Computed values

Q: What does DFT-r2SCAN give for hexagonal AlZnV4C2 (P-6m2, #187) (under uniaxial strain of +3% in the [1-100] direction, other dimensions fixed) (remark: doubtful)?
A: The E_strain is 10.92 meV/atom.

Q: What does PET-OMat-S (machine-learned potential) give for tetragonal triniobium aluminide (P4/mmm, #123) (under +3% shear between [110] and [001])?
A: The E_strain is 2.518 meV/atom and the τ_shear is 1.558 GPa.

Q: What does DFT-r2SCAN give for orthorhombic ordered Mg0.2Cd0.4Hg0.4Te (Imm2, #44) (+4.5% biaxial strain parallel to (001), zero out-of-plane strain)?
A: The E_strain is 33.28 meV/atom and the average in-plane stress (σ_xx + σ_yy)/2 (tensile > 0) is 3.133 GPa.

Q: What does rev-vdW-DF2 give for HgTcF6 (C2/m) (+1.12% shear strain between [001] and [010])?
A: The E_strain is -0.022 meV/atom and the τ_shear is -0.029 GPa.

Task: estimate the SevenNet-0+D3(BJ) (machine-learned potential) result for triclinic CH8N4O4Te (P-1, #2) (+2% biaxial strain parallel to (100), zero out-of-plane strain).
Answer: E_strain 1.073 meV/atom and average in-plane stress (σ_xx + σ_yy)/2 (tensile > 0) 0.858 GPa

Q: What does CHGNet 0.3.0 (machine-learned potential) give for monoclinic PtNiNb2 (P2/m, #10) (+1.5% biaxial strain parallel to (001), zero out-of-plane strain)?
A: The E_strain is 10.80 meV/atom and the average in-plane stress (σ_xx + σ_yy)/2 (tensile > 0) is 4.985 GPa.

Task: estimate the DFT-r2SCAN result for BaAl4O7 (C2/c) (+3.6% uniaxial strain along [001], other dimensions held) (remark: doubtful: two programs disagree under PBEsol).
Answer: E_strain 10.52 meV/atom

Task: estimate the PET-OMAD-S (machine-learned potential) result for CsIn3 (I-4m2) (-1.5% uniaxial strain along [001], other dimensions held).
Answer: E_strain 1.223 meV/atom and σ (uniaxial, tension positive) -0.771 GPa

Task: estimate the PET-OMat-S (machine-learned potential) result for tetragonal AlGa6La (P4/mmm, #123) (+3% uniaxial deformation along [110]).
Answer: E_strain 1.456 meV/atom and σ (uniaxial, tension positive) 0.738 GPa

Q: What does PET-OMat-S (machine-learned potential) give for orthorhombic Ti2HfBa3O9 (Amm2, #38) ((010) plane strained biaxially by -0.75%)?
A: The E_strain is 1.394 meV/atom and the average in-plane stress (σ_xx + σ_yy)/2 (tensile > 0) is -2.177 GPa.

Task: estimate the DFT-r2SCAN result for orthorhombic SnTi2PbO6 (Amm2, #38) (under uniaxial strain of -1.5% in the [100] direction, other dimensions fixed).
Answer: E_strain 2.318 meV/atom and σ (uniaxial, tension positive) -3.245 GPa

Q: What does SevenNet-0 (machine-learned potential) give for KVCl6 (F-43m) (-2% uniaxial strain along [111])?
A: The E_strain is 0.339 meV/atom and the σ (uniaxial, tension positive) is -0.173 GPa.